compound, space group, case, theory, remark, formation enthalpy [eV]
Ga7PAs4Sb2, C2, "neutral vacancy on the antimony sublattice (site 1 of 2), 28-atom host supercell, chemical potentials taken from the elemental phases", PET-OMat-S (machine-learned potential), -, 2.1
CdZn5Te6, P3m1, "neutral vacancy on the zinc sublattice (site 5 of 5), 36-atom host supercell, chemical potentials taken from the elemental phases", HSE, doubtful: it includes the strain energy of another functional's geometry, 3.3
AuCu3-type PuAl3, -, "neutral vacancy on the plutonium sublattice, 32-atom supercell, Pu-rich conditions", GGA-PBEsol, -, 3.0
Au7CuAl2, I4/mmm, "neutral Cu-on-Al antisite, 30-atom cell, from the pure elements", GGA-PBEsol, -, 1.3
Y3GaSi3, Imm2, "neutral vacancy on the silicon sublattice (9-fold site), 35-atom host supercell, chemical potentials taken from the elemental phases", r²SCAN, -, 2.1
Sn3GeO8, Pmmm, "neutral vacancy on the tin sublattice (site 1 of 3), 24-atom host supercell, chemical potentials taken from the elemental phases", GGA-PBEsol, -, 12.2
YGaAl2, P4/mmm, "neutral vacancy on the aluminum sublattice, 32-atom host supercell, chemical potentials taken from the elemental phases", HSE, doubtful: it includes the strain energy of another functional's geometry, 0.9
CrPd9Au2, P4/mmm, "neutral helium interstitial, 24-atom host supercell, chemical potentials taken from the elemental phases", GGA-PBEsol, not the ground state, 3.5
Sr2MgAu4Ge3, P-4m2, "neutral vacancy on the gold sublattice (site 3 of 3), 30-atom host supercell, chemical potentials taken from the elemental phases", r²SCAN, -, 1.6
Hf2Nb2CN3, P4/mmm, "neutral vacancy on the hafnium sublattice (next to 2 C and 4 N), 32-atom host supercell, chemical potentials taken from the elemental phases", r²SCAN+rVV10+SOC, doubtful, 3.2
Au5Ag, Amm2, "neutral oxygen interstitial, 36-atom supercell, Ag-rich conditions", GGA-PBEsol, -, 1.3
NiZn2Al6, P31m, "neutral Zn vacancy, 27-atom cell, from the pure elements", GGA-PBEsol, -, 1.1
MgCu2In, P63/mmc, "neutral magnesium-on-indium antisite, 32-atom host supercell, chemical potentials taken from the elemental phases", GGA-PBEsol, -, 0.2
Sc3Zn2Ga, P-3m1, "neutral Zn vacancy, 36-atom cell, from the pure elements", HSE, doubtful: it includes the strain energy of another functional's geometry, 1.6
AuSiAs, P1, "neutral vacancy on the arsenic sublattice, 36-atom host supercell, chemical potentials taken from the elemental phases", SevenNet-l3i5 (machine-learned potential), -, 1.6
TiHfTaSe6, P3m1, "neutral H interstitial, 36-atom cell, from the pure elements", HSE06+D3(BJ), doubtful: it includes the strain energy of another functional's geometry, 0.8